At the the study of a defect (r2SCAN+rVV10, against HSE06's band edges) level, H in an interstitial position in In$_2$SnS (I$\bar{4}$2d, No. 122) shows a defect's formation energy in mid-gap, under the growth that favours it of 1.05 eV. According to the study of a defect (r2SCAN, against HSE06's band edges, with one trapped carrier's self-interaction removed), Mg in an interstitial position in Zn$_2$TaN$_3$ (Cmc2$_1$, No. 36) has a defect's formation energy in mid-gap, under the growth that favours it of 2.70 eV and an interstitial's formation energy in mid-gap, from its element of 0.80 eV. At the the study of a defect (r2SCAN, against HSE06's band edges) level, Cu in an interstitial position in Mg$_2$ZrO$_4$ (C2/m, No. 12) shows a defect's formation energy in mid-gap, under the growth that favours it of 1.31 eV and a mid-gap cost of interstitial Cu from its element of 1.31 eV. At the the study of a defect (r2SCAN+rVV10, against HSE06's band edges) level, interstitial O in Bi4As2Se3 (P-3m1) shows a defect's formation energy in mid-gap, under the growth that favours it of 1.05 eV and an interstitial's formation energy in mid-gap, from its element of -1.31 eV. At the the study of a defect (r2SCAN+rVV10, against HSE06's band edges) level, Ta on W's site in 2H-WS2 (P63/mmc) shows a defect's formation energy in mid-gap, under the growth that favours it of -0.57 eV. According to the study of a defect (r2SCAN, against HSE06's band edges), a substitutional Cr impurity at the Si site in keatite (SiO$_2$) (P4$_3$2$_1$2, No. 96) has a defect's formation energy in mid-gap, under the growth that favours it of 1.42 eV. At the the study of a defect (r2SCAN, against HSE06's band edges) level, Br in an interstitial position in SnGe$_2$O$_6$ (C2/c, No. 15) shows a defect's formation energy in mid-gap, under the growth that favours it of 3.36 eV and an interstitial's formation energy in mid-gap, from its element of 2.28 eV. At the the study of a defect (r2SCAN, against HSE06's band edges) level, Si in an interstitial position in ordered Ga$_{1.5}$Al$_{0.5}$O$_3$ (P$\bar{1}$, No. 2) shows a defect's formation energy in mid-gap, under the growth that favours it of 1.90 eV and an interstitial's formation energy in mid-gap, from its element of -0.50 eV.